First-principles data

When the etch step (*O)3Si(OCH3) + H2O(g) → (*O)3Si(OH) + CH3OH(g) (H2O replacing OCH3) on α-cristobalite SiO2(101) with 4.9 OCH3 per nm² (1.63 nm² cell) is calculated with rev-vdW-DF2//r2SCAN+rVV10 (remark: not checked against measurements), the E_ads = E(surface + reactant) − E(surface) − E(reactant) is -0.42 eV, the ΔE (separated reactants → separated products) is 0.17 eV, the energy of the separated products relative to the separated reactants for the best site found is 0.08 eV, the reaction energy before product desorption (relative to isolated reactants) is -0.21 eV and the E_des of the gaseous product is 0.38 eV.

We ran r2SCAN+rVV10//rev-vdW-DF2 on Mo(acac)3 adsorbed on Mo(110) precovered with 6.8 NH per nm² (1.75 nm² cell, acac: acetylacetonate) (remark: the same calculation in rev-vdW-DF2 missed its lab check on clean surfaces) and found that its binding energy to the surface (negative if bound) is -4.27 eV and its E_ads − E_ads(clean surface), positive if weaker is 3.02 eV.